Simulation summary

| Compound | Symmetry | Functional | Result |
|---|---|---|---|
| URuGa5 | P4/mmm, #123 | PBEsol+SOC | density of states within about 0.4 eV of the Fermi level 0.852 states/eV per atom; largest spin moment on one atom 1.293 μB; largest orbital moment on one atom, in size 1.416 μB |
| Ru6Ga5Sn | Cmmm | r2SCAN | density of states within about 0.4 eV of the Fermi level 0.719 states/eV per atom |